- C on O's site with added H near the interface of amorphous SiO2 on β-Ga2O3(-201), 3.2 Å on the β-Ga₂O₃ side of interface 1: HSE (remark: one site in one model; the passivant doesn't stay bonded at the defect; includes a wider rearrangement of the stack; an unsure charge correction; its depth differs with its charge; this method missed its lab check) transition level above valence band of β-Ga2O3 (+7/-1) 2.88 eV
- V_O + S near the interface of amorphous Al₂O₃ on beta-Ga₂O₃(-201), d_int = 1.1 Å (in a-Al₂O₃, from interface #1): TASK (remark: one site in one model; one charge is only metastable; the glass itself may hold the carrier; the passivant doesn't stay bonded at the defect; includes a wider rearrangement of the stack; its depth differs with its charge; the same calculation in HSE06 missed its lab check) transition level above valence band of β-Ga2O3 (+6/+4) 0.68 eV